r2SCAN meta-GGA run on Au2Na4SbP [Amm2, #38] finished: nearest neighbours (Au–P) = 2.39 Å, nearest neighbours (Au–Sb) = 2.69 Å, nearest neighbours (Na–P) = 3.03 Å, nearest neighbours (Na–Sb) = 3.07 Å
r2SCAN meta-GGA run on YRh2GeSi [I4mm] finished: nearest neighbours (Rh–Si) = 2.36 Å, nearest neighbours (Rh–Ge) = 2.47 Å, nearest neighbours (Y–Ge) = 3.12 Å
r2SCAN meta-GGA run on Al4In2La3 [C2/m, #12] finished: nearest neighbours (Al–Al) = 2.54 Å, nearest neighbours (In–Al) = 2.66 Å, nearest neighbours (La–Al) = 3.41 Å
r2SCAN meta-GGA run on RbGe [P-43n] finished: nearest neighbours (Ge–Ge) = 2.56 Å, nearest neighbours (Rb–Ge) = 3.49 Å